Computed values

Compound	Case	Method	Remark	Result
hydrogenated amorphous silicon carbide (SiC:H) with 42% H (modelled as Si40C44H60)	reaction Si-CH3 + H2S → Si-SH + CH4 of one molecule with one Si-CH3 bond, at one 1.89 Å bond picked as typical, with the attacked Si bonded to 4 C, and the leaving C to 3 H and 1 Si at angles of 111°, 111° and 112° to the bond	r²SCAN+rVV10	the glass is a bond-switching model	ΔE_ZPE (free gas + empty glass → pre-reactive complex) 0.10 eV; zero-point energy correction to the transition-state energy relative to the free gas and the empty glass 0.08 eV; zero-point contribution to the reaction energy (referenced to the isolated molecule and the empty glass, by-product in the gas phase) 0.07 eV
As2Se3 with an amorphous structure	reaction Se-Se + H2O → Se-OH + H-Se of one molecule with one Se-Se bond, representative site, Se–Se bond 2.31 Å, attacked Se bound to 1 Se and 1 As, leaving Se bound to 1 Se and 1 As at 103° to the bond	r²SCAN+rVV10	a learned potential made the glass	ΔE_ZPE (free gas + empty glass → pre-reactive complex) 0.07 eV; zero-point contribution to the energy of reaction (referenced to the isolated molecule and pristine glass) -0.04 eV
amorphous GeS2	reaction S-S + HCl → S-Cl + H-S of one molecule with one S-S bond, at one 2.06 Å bond picked as typical, with the attacked S bonded to 1 S and 1 Ge, and the leaving S to 1 S and 1 Ge at an angle of 94° to the bond	r²SCAN+rVV10	a learned potential made the glass	ΔE_ZPE (free gas + empty glass → pre-reactive complex) 0.03 eV; zero-point energy correction to the transition-state energy relative to the free gas and the empty glass 0.05 eV; zero-point contribution to the energy of reaction (referenced to the isolated molecule and pristine glass) 0.05 eV
a-SiO2 (normal density, bond-switching model)	reaction Si-O + HCl → Si-Cl + H-O of one molecule with one Si-O bond, attack on Si bonded to 4 O, cleaving one typical 1.62 Å bond to O that bridges 2 Si at 156°	r²SCAN+rVV10	the glass is a bond-switching model	ΔE_ZPE (free gas + empty glass → pre-reactive complex) 0.05 eV
GeO2 with an amorphous structure	reaction Ge-O + HBr → Ge-Br + H-O of one molecule with one Ge-O bond, attack on Ge bonded to 4 O, cleaving one typical 1.75 Å bond to O that bridges 2 Ge at 135°	r²SCAN+rVV10	a learned potential made the glass	ΔE_ZPE (free gas + empty glass → pre-reactive complex) 0.03 eV
non-crystalline SiOₓ of composition x = 1.75 (Si40O70 cell)	reaction Si-Si + NH3 → Si-NH2 + H-Si of one molecule with one Si-Si bond, one bond selected for low TS energy, r = 2.37 Å, CN(attacked Si) = 2 O + 2 Si, CN(leaving Si) = 3 O + 1 Si, angles to the bond at the leaving atom 103°, 112° and 117°	r²SCAN+rVV10	the glass is a bond-switching model	ΔE_ZPE (free gas + empty glass → pre-reactive complex) 0.13 eV
organosilica glass (SiCOH) with Si:CH3 = 3:1 (model composition Si30C10O55H30)	reaction Si-O + HBr → Si-Br + H-O of one molecule with one Si-O bond, at one 1.63 Å bond in a bridge with Si–O–Si angle 151°, chosen for an energetically low product, nearest neighbours 3 O and 1 C for the attacked Si and 2 Si for the leaving O	r²SCAN+rVV10	the glass is a bond-switching model	ΔE_ZPE (free gas + empty glass → pre-reactive complex) 0.05 eV; zero-point contribution to the energy of reaction (referenced to the isolated molecule and pristine glass) 0.13 eV
P-doped amorphous SiO2 (PSG) with eight Si atoms for every P atom (simulation cell Si32P4O74)	reaction P-O + CH3OH → P-OCH3 + H-O of one molecule with one P-O bond, at one 1.59 Å bond of the attacked PO4 unit, selected for low transition-state energy, the leaving O bridging 1 P and 1 Si at an angle of 136°	r²SCAN+rVV10	the glass is a bond-switching model	ΔE_ZPE (free gas + empty glass → pre-reactive complex) 0.05 eV; zero-point contribution to the energy of reaction (referenced to the isolated molecule and pristine glass) 0.08 eV